DFT results

Formula & Space group & Case & Functional & Remark & Result \\
\hline
reactant complex (RC) of the protolysis HfI4(g) + CH3SH(g) → Hf(CH3S)I3(g) + HI(g) & - & singlet & PBE0-D3(BJ)//ωB97X-D3(BJ) & not checked against measurements & enthalpy at 298 K relative to the separated reactants -61.7 kJ/mol \\
monoclinic HfO2 & P21/c & W–C complex (W_{Hf}–C_{O}), charge -2, spin 1, on the O site with 4 Hf at a mean 2.20 Å, about C1 symmetry, nucleus: Hf with 7 O at 2.02 to 2.31 Å, 3.29 Å from the atom with the most spin & PBEsol on HSE06 geometries & - & net spin on the atom (in its Voronoi cell) 0.005 electrons \\
amorphous multicomponent oxide with In, Ga and Zn cations in a mole ratio of 3:1:2 & - & In atom (bonded to 5 O and 1 H; to 6 O without the defect; 1.97 Å from the defect) at an O vacancy holding one H (charge +1; as H on metal; the missing O was bonded to 3 In and 1 Ga; nearest metals Ga at 1.9 Å, In at 2.2 Å, In at 2.3 Å, In at 2.7 Å and Zn at 3.0 Å) & LAK on r2SCAN geometries & such values missed their lab check, which had only other elements; a learned potential made the glass & quadrupole coupling C_Q of ¹¹⁵In 218 MHz \\
Ge(111):H with one H per top Ge & - & etch step (*Ge)GeCl3 + H(g) → *Ge• + GeHCl3(g) (H• breaking the last Ge-Ge back bond), 1.25 nm² cell & r2SCAN+rVV10 & not checked against measurements & adsorption energy before reaction (negative if bound) -0.05 eV; reaction energy (from the separated reactants to the separated products, at the best site found) -0.65 eV \\
amorphous multicomponent oxide with In, Ga and Zn cations in a mole ratio of 1:3:6 & - & O atom (bonded to 1 Ga and 3 Zn; 3.77 Å from the defect) at an O vacancy holding one H (charge +1; as H on metal; the missing O was bonded to 1 Ga and 3 Zn; nearest metals Zn at 1.6 Å, Ga at 2.3 Å, Zn at 2.5 Å, Ga at 3.0 Å and Zn at 3.2 Å) & LAK on r2SCAN geometries & such values missed their lab check; a learned potential made the glass & quadrupole coupling C_Q of ¹⁷O -2.95 MHz \\
the transition state of the gas-phase protolysis Rh(CH2CHCHCH2)Cp + HBr → Rh(CH2CHCHCH2)Br + CpH & - & singlet path & ωB97X-D3(BJ) & - & H-C distance (forming bond) 1.21 Å; H-C Mayer bond order (forming bond) 0.66 \\
Mo(110) (clean surface) & - & C atom (in C6H18N3Ti; bonded to 3 H and N; C-N 1.44 Å) of the adsorbed product of the step Ti(NMe2)4 → Ti(NMe2)3* + NMe2*, coverage 0.89 per nm² & r2SCAN ΔSCF on r2SCAN+rVV10 geometries & not checked against measurements; the product may have lower forms; the hole is probably overscreened in this small cell & core-level C 1s binding-energy shift (relative to C bonded to 3 H and N in gaseous Ti(NMe2)4, a mean over 8 such atoms, after adding the adsorbate-free surface's work function) -0.52 eV; final-state (screening) part of the C 1s shift (relative to C bonded to 3 H and N in gaseous Ti(NMe2)4, a mean over 8 such atoms, after adding the adsorbate-free surface's work function) -1.82 eV \\
a P vacancy near the interface of Al2O3 on In-terminated InP(001) & - & 7.9 Å into the InP from interface 2, the lower cation-terminated (001) face of InP against Al2O3, at a site bonded to 4 In & HSE06 hybrid DFT & one site in one model; a metastable level; this method missed its lab check & vertical level above valence band of InP (charge +1 to 0) 1.57 eV; relaxation energy after the vertical transition (charge +1 to 0) 0.42 eV; vertical level above valence band of InP (charge 0 to +1) 0.73 eV; relaxation energy after the vertical transition (charge 0 to +1) 0.41 eV; mass-weighted displacement ΔQ between the charge states (+1/0) 7.3 amu^½ Å \\